GGA-PBEsol run on Al2NP (space group P-4m2, tetragonal) finished: bulk modulus = 125 GPa